Calculated properties

r2SCAN meta-GGA predicts that an In atom (with a share of the trapped electrons; neighbours O at 2.09, 2.20, 2.37 and 2.59 Å; nearest metal Ga at 2.75 Å; 2.71 Å from the defect) at interstitial H (charge -1; as a hydroxyl; nearest metals Zn at 2.2 Å, In at 2.6 Å, Ga at 2.6 Å, In at 2.7 Å and In at 2.8 Å) in amorphous InGaZnO4 quenched at 3 K/ps (remark: not checked against measurements; a learned potential made the glass; metals trap two of the electrons, and in HSE06 such forms are almost never as stable as charge +1; includes a lasting rearrangement of the glass; without the cell's charged background, about 0.2 eV higher per unit of positive charge; with the core hole its sign may differ) has an initial-state In 1s binding-energy shift (relative to its element's mean in the defect-free film) of 0.20 eV and an initial-state In 1s binding-energy shift (relative to the same atom without the defect) of -0.08 eV.